Calculated properties

a-InGaZnO$_4$ (low density, 5.24 g/cc), O atom (bonded to 1 In, 1 Ga and 1 Zn; 3.06 Å from the defect) at an O vacancy holding one H (charge +1; as H on metal; the missing O was bonded to 2 In and 2 Zn; nearest metals In at 2.0 Å, Zn at 2.2 Å, In at 2.2 Å, Zn at 2.3 Å and Ga at 3.4 Å)
functional: DFT (r2SCAN)
remark: such values missed their lab check; a learned potential made the glass
¹⁷O quadrupole coupling constant (C_Q): 4.68 MHz
quadrupole asymmetry parameter η: 0.64